[RPBE+SOC] TiSe2, hafnium-for-titanium substitution in a sheet, 25% Hf (remark: doubtful): average DOS within approximately ±0.4 eV of the Fermi level = 0.227 states/eV per atom
[GGA-PBE] Nb3WSi8 (space group Immm), neutral silicon-site vacancy (site 3 of 3), 36-atom cell: average DOS within approximately ±0.4 eV of the Fermi level = 0.382 states/eV per atom
[GGA-PBEsol] BeAlCo2 (space group Fm-3m) (remark: doubtful): average DOS within approximately ±0.4 eV of the Fermi level = 0.545 states/eV per atom
[GGA-PBEsol] In4Te3 (space group R-3m), antimony-for-indium substitution (next to 6 Te), 1 in 16 (remark: doubtful): average DOS within approximately ±0.4 eV of the Fermi level = 0.402 states/eV per atom
[r²SCAN] Hf6O (space group P-31c), neutral interstitial oxygen, 42-atom cell: average DOS within approximately ±0.4 eV of the Fermi level = 0.504 states/eV per atom
[GGA-PBEsol] ThAu2Al2 (space group Cmme), Cu substituting for Au (5-fold site), 1 in 12: average DOS within approximately ±0.4 eV of the Fermi level = 0.422 states/eV per atom
[LDA] SnPtSSe3 (space group P3m1), neutral Pt-on-Se antisite (site 3 of 3), 24-atom cell: average DOS within approximately ±0.4 eV of the Fermi level = 0.189 states/eV per atom
[r2SCAN+D3(BJ)] MoTiSe2Te2 (space group P3m1), neutral tellurium antisite on the titanium site, 24-atom cell: average DOS within approximately ±0.4 eV of the Fermi level = 0.283 states/eV per atom
[GGA-PBE] NiTi (space group P21/m), neutral titanium-site vacancy, under -1.5% of biaxial strain in the (010) plane, 24-atom cell: average DOS within approximately ±0.4 eV of the Fermi level = 0.990 states/eV per atom
[vdW-DF-C09] Hf2Zr3Si2N3 (space group Immm): average DOS within approximately ±0.4 eV of the Fermi level = 0.358 states/eV per atom
[GGA-PBEsol] tetragonal Pt2Si, antimony-for-silicon substitution, 1 in 8: average DOS within approximately ±0.4 eV of the Fermi level = 0.251 states/eV per atom
[GGA-PBEsol] TaMoN2 (space group P3), V substituting for Mo (site 2 of 3), 1 in 9: average DOS within approximately ±0.4 eV of the Fermi level = 0.487 states/eV per atom
[PW91] B2 MgAg (space group Pm-3m): average DOS within approximately ±0.4 eV of the Fermi level = 0.289 states/eV per atom
[LAK] Co2Al5 (space group P63/mmc), neutral Co vacancy (12-fold site), 28-atom cell: average DOS within approximately ±0.4 eV of the Fermi level = 0.273 states/eV per atom
[LDA] PtAgPb (space group Imma): average DOS within approximately ±0.4 eV of the Fermi level = 0.575 states/eV per atom
[PBE+D3(BJ)] Nb2S3Se (space group P3m1), neutral Se vacancy, 24-atom cell (remark: doubtful): average DOS within approximately ±0.4 eV of the Fermi level = 0.549 states/eV per atom